Calculated properties

| crystal | space group | case | theory | result |
|---|---|---|---|---|
| Sn2SeS | Pmc21 | 1 + 1 superlattice | rev-vdW-DF2 | ρ 5.538 g/cc; ⟨d<sub>NN</sub>⟩ 2.693 Å; a-axis lattice constant 4.110 Å; cell length b 4.416 Å; lattice constant c 11.52 Å; average bond length from S to its 3 closest atoms 2.684 Å |
| Hf<sub>2</sub>TiCrN<sub>4</sub> | P-3m1 | 1 + 1 superlattice | DFT (PBE) | ρ 9.788 g/cc; ⟨d<sub>NN</sub>⟩ 2.194 Å; a-axis lattice constant 3.068 Å; lattice constant c 10.68 Å; average bond length from Ti to its 6 closest atoms 2.191 Å; average bond length from Cr to its 6 closest atoms 2.156 Å |
| In2Al2SSe3 | P3m1 | - | PBE+D3(BJ) | ρ 4.458 g/cc; ⟨d<sub>NN</sub>⟩ 2.523 Å; a-axis lattice constant 3.817 Å; lattice constant c 16.31 Å; average bond length from Al to its 4 closest atoms 2.485 Å |
| trigonal WNbSeSTe2 | P3m1 | m/n superlattice, m = 2, n = 2 | PBE+D3(BJ) | ρ 8.133 g/cc; ⟨d<sub>NN</sub>⟩ 2.589 Å; a-axis lattice constant 3.422 Å; lattice constant c 25.89 Å; average bond length from S to its 3 closest atoms 2.448 Å; average bond length from Se to its 3 closest atoms 2.562 Å |